Calculated properties

bare Cu(100), Cl atom (bonded to 4 Cu of the surface) of adsorbed atomic Cl, coverage 0.99 per nm² | r²SCAN ΔSCF on r²SCAN+rVV10 geometries | core-level Cl 2p3/2 binding energy (from the Fermi level, calibrated to one measured line): 198.70 eV
amorphous In-Ga-Zn-O (In:Ga:Zn = 5:1:3), H atom (neighbours In at 1.80 Å (which has 4 O), In at 1.99 Å (5 O); nearest O at 2.65 and 2.69 Å) at an O vacancy holding two H (charge 0; as two H on metals; the missing O was bonded to 2 In, 1 Ga and 1 Zn; nearest metals Zn at 2.1 Å, Ga at 2.1 Å, In at 2.2 Å, In at 2.3 Å and In at 3.4 Å) | LAK on r²SCAN geometries (remark: such values missed their lab check, which had only other elements; a learned potential made the glass) | quadrupole coupling C_Q of ²H: 0.078 MHz | field-gradient asymmetry η: 0.07
adlayer of cod on Al/Cu-terminated θ-CuAl2(101), 1.41 nm² cell, cod: 1,5-cyclooctadiene | r²SCAN+rVV10//rev-vdW-DF2 (remark: not checked against measurements) | mean adsorption energy per adsorbate (negative if bound) (0.7 per nm²): -0.77 eV | mean adsorption energy per adsorbate (negative if bound) (1.4 per nm²): -0.75 eV | mean adsorption energy per adsorbate (negative if bound) (2.1 per nm²): -0.82 eV | mean adsorption energy per adsorbate (negative if bound) (2.8 per nm²): -0.74 eV | mean adsorption energy per adsorbate (negative if bound) (3.6 per nm²): -0.58 eV
diamond-cubic germanium, substitutional Cu dopant (Cu_Ge), at the measured lattice, charge 0, spin 1/2, about Cs symmetry, nucleus: Cu with 4 Ge at 2.30 to 2.38 Å, part of the defect and with the most spin | DD-PBE0 on HSE06 geometries (remark: probably depends on the cell's size; sensitive to the k-mesh) | net spin on the atom (in its Voronoi cell): 0.113 electrons
N vacancy with added 2 H near the interface of pseudomorphic Al0.25Ga0.75N on GaN(0001), 1.6 Å deep in GaN, interface 1, Ga-face (0001) GaN/Al₀.₂₅Ga₀.₇₅N | HSE06 (remark: one site in one model; a metastable level; this method missed its lab check) | transition level above valence band of GaN (0/-1): 3.16 eV
elementary step MoBr₄(ads) + Si(ads) → MoBr₃(ads) + SiBr(ads) on Si-terminated Mo₃Si(110) at a precoverage of 8.9 Si nm⁻², slab cell with a surface area of 1.35 nm² | harmonic transition-state theory on rev-vdW-DF2 (remark: this method missed its lab check on clean surfaces' barriers; an adsorbed state may be short-lived; only an estimate, as no saddle converged; may be too fast, as any rise to the separated fragments isn't counted) | log10 of the forward rate constant in s⁻¹ (200 °C, per site at unit coverages): 4.6 | log10 of the forward rate constant in s⁻¹ (300 °C, per site at unit coverages): 6.1 | log10 of the forward rate constant in s⁻¹ (400 °C, per site at unit coverages): 7.1
α-aluminium oxide [#167], interstitial Ru atom (Ruᵢ), charge 0, spin 1, about S6 symmetry, nucleus: Al with 6 O at 1.85 to 2.01 Å, 2.81 Å from the atom with the most spin, mean of 6 alike | PBEsol on HSE06 geometries (remark: the ground state is unsure) | quadrupole coupling eQVzz/h of ²⁷Al: -1.82 MHz | net spin on the atom (in its Voronoi cell): -0.002 electrons
niobium monophosphide [#109], isolated 0.67 nm thick (100) slab, 4 atomic layers thick, top surface covered by an ordered chlorine overlayer at 2.6 atoms nm⁻² | r²SCAN | density of states at the Fermi level (per atom of the conductor): 0.467 states/(eV atom)
α-cristobalite SiO₂(101) with a single-silanol density of 4.9 nm⁻², reaction Ga-O-H* + Sn(NMe2)4 → Ga-O-Sn(NMe2)3* + HNMe2 (next cycle's ligand exchange; following O-H* + GaMe3 → O-GaMe2* + CH4 and then O-GaMe2* + H2O → O-GaMe(OH)* + CH4 and then O-GaMe(OH)* + H2O → O-Ga(OH)2* + CH4; the grafted Ga is bonded to one O and one OH of the surface), A_cell = 1.63 nm² | RPBE//r²SCAN+rVV10 (remark: not checked against measurements; the starting surface has a lower form) | reaction energy (from the separated reactants to the separated products): -0.61 eV | reaction energy (from the separated reactants to the adsorbed products, before desorption): -0.75 eV | desorption energy of the gaseous product: 0.14 eV
OH adsorbate on the clean (100) surface of nickel, molecular adsorbate, areal density 1.04 nm⁻² | r²SCAN+rVV10 | shortest bond from adsorbate O to surface Ni: 2.09 Å | largest change in O-H bond length on adsorption: -0.007 Å
chd adsorbed on Si/Ti-terminated Ti5Si3(0001), chd: 1,3-cyclohexadiene | optB88-vdW//rev-vdW-DF2 (remark: the same calculation in rev-vdW-DF2 missed its lab check on binding energies; the program warned about an electronic state) | harmonic free energy of adsorption at 10 Pa (200 °C): -1.01 eV | harmonic free energy of adsorption at 10 Pa (300 °C): -0.72 eV | harmonic free energy of adsorption at 10 Pa (400 °C): -0.43 eV
bixbyite indium sesquioxide, Al-Mo pair (Al_In–Mo_In), charge +3, C1 symmetry, local vibrational mode: the highest of 3 found about its light atoms, mostly of atoms other than the defect's Al | r²SCAN (remark: its lab check passed, but had no case like this; the structure may be metastable in r2SCAN; further local modes may be missing; may lie within the host's longitudinal optical band) | harmonic wavenumber: 642 cm-1
amorphous In-Ga-Zn-O (In:Ga:Zn = 3:2:1), O atom (bonded to 3 In and 1 Zn; 3.62 Å from the defect) at interstitial H (charge -1; as a hydroxyl; nearest metals Ga at 2.3 Å, In at 2.5 Å, Ga at 2.5 Å, In at 2.6 Å and In at 2.9 Å) | LAK on r²SCAN geometries (remark: such values missed their lab check; a learned potential made the glass; metals trap two of the electrons, and in HSE06 such forms are almost never as stable as charge +1; includes a lasting rearrangement of the glass) | quadrupole coupling C_Q of ¹⁷O: 1.91 MHz
m-hafnium dioxide, Lu-Y pair (Lu_Hf–Y_Hf), global-minimum configuration found for each charge state | DD-r²SCAN (remark: the pair may not be bound; not checked against measurements) | lowest principal value of the elastic dipole (positive if it expands the crystal) (charge -2, Fermi level at the valence band top): 14.1 eV | middle principal value of the elastic dipole (positive if it expands the crystal) (charge -2, Fermi level at the valence band top): 17.4 eV | highest principal value of the elastic dipole (positive if it expands the crystal) (charge -2, Fermi level at the valence band top): 24.3 eV
clean Ir(111), O atom (in C2CoNO3; bonded to C; O-C 1.14 Å) of reacted Co(CO)3(NO) (split into C2CoNO3 (on Ir) and CO (on Ir)), surface coverage 0.98 nm⁻² | r²SCAN ΔSCF on r²SCAN+rVV10 geometries (remark: not checked against measurements; other products may be lower) | initial-state part of the O 1s shift (relative to O bonded to C in gaseous Co(CO)3(NO), after adding the adsorbate-free surface's work function): 0.18 eV
4H-carborundum, C-F pair (C_Si–F_C), 4H polytype, charge 0, spin 1/2, on the hexagonal site of Si and the quasi-cubic site of C, about Cs symmetry, nucleus: Si with 4 C at 1.87 to 2.00 Å, 3.22 Å from the atom with the most spin | DD-PBE0 on HSE06 geometries | net spin on the atom (in its Voronoi cell): 0.040 electrons
gas-phase dissociative electron attachment e⁻ + Sb(OH)(OiPr)2 → Sb(OH)(OiPr)⁻ + OiPr | PBE0-D3(BJ)//ωB97X-D3(BJ) (remark: not checked against measurements) | thermochemical threshold energy at 0 K: 2.10 eV
InGaZnO₄ in a low-density amorphous state at 5.24 g/cm³, O atom (bonded to 2 In and 2 Zn; 2.87 Å from the defect) at an O vacancy holding one H (charge -1; as H on metal; the missing O was bonded to 2 In and 1 Zn; nearest metals In at 1.5 Å, In at 1.8 Å, Zn at 2.1 Å, Ga at 3.3 Å and Zn at 3.5 Å) | LAK on r²SCAN geometries (remark: such values missed their lab check; a learned potential made the glass; it may ionize in a larger cell; metals trap two of the electrons, and in HSE06 such forms are almost never as stable as charge +1) | quadrupole coupling C_Q of ¹⁷O: -1.24 MHz
amorphous SiOCN (hydrogen content 11 at.%, cell composition Si₄₀O₄₀N₁₈C₁₀H₁₄), reaction Si-C + H2S → Si-SH + H-C of one molecule with one Si-C bond, at one 1.86 Å bond picked as typical, with the attacked Si bonded to 2 O, 1 N and 1 C, and the leaving C to 2 H and 2 Si at angles of 109°, 110° and 112° to the bond, in the product | r²SCAN+rVV10 (remark: the glass is a bond-switching model) | Bader charge of the attacked Si: 3.10 e | Bader charge of the leaving C: -0.75 e | Bader charge of the molecule's S: -0.68 e | Bader charge of the transferred H: 0.04 e
A-type lanthanum(III) oxide, Al-vacancy pair (Al_La–V_O), charge -2, spin 1, on the O site with 4 La at a mean 2.39 Å, about C1 symmetry, nucleus: La with 6 O at 2.38 to 2.84 Å, with the most spin | DD-PBE0 on HSE06 geometries (remark: hardly checked against measurements for such a metal; the ground state is unsure; probably depends on the cell's size; the orbital term is left out, and may be large; the isotropic part lacks core polarization) | isotropic ¹³⁹La hyperfine coupling a: 36.5 MHz | axial ¹³⁹La hyperfine coupling b (A∥ = a + 2b): 7.16 MHz
amorphous In-Ga-Zn oxide (In:Ga:Zn = 2:1:3), Ga atom (bonded to 5 O at 1.91 to 2.10 Å), defect-free, quenched sample 5 | r²SCAN (remark: such values missed their lab check; a learned potential made the glass) | quadrupole coupling C_Q of ⁷¹Ga: 13.3 MHz | field-gradient asymmetry η: 0.14
gas-phase dissociative electron attachment e⁻ + Mg(EtCp)(NH2) → Mg(EtCp)⁻ + NH2 | r²SCAN-D4//ωB97X-D3(BJ) (remark: not checked against measurements) | thermochemical threshold energy at 0 K: 2.48 eV
zinc-blende GaAs [F-43m], interstitial Rh, net spin 1 μB at charge 0 and 0 μB at charge -1 | HSE06 (remark: other motions may carry the capture; one vibration describes it poorly; such barriers missed their lab check, and real ones can be far lower) | Marcus capture barrier (hole capture at charge -1): 0.21 eV
SiCl4 adsorbed on Si-terminated tetragonal WSi2(112) precovered with 7.2 N per nm², 1.24 nm² cell | rev-vdW-DF2 (remark: the surface itself rearranges) | net Bader charge on the adsorbate: -0.01 e | work function change on adsorption: -0.05 eV | highest harmonic wavenumber of the adsorbate: 586 cm-1